triclinic Te₄O₆Cl₃F [P1] / HSE06+D3 (remark: doubtful: the cell and its end members may not have kept one structure) / mixing energy relative to Te₂O₃F₂ and Te₂O₃Cl₂ in the P-1 structure: 11.01 meV atom⁻¹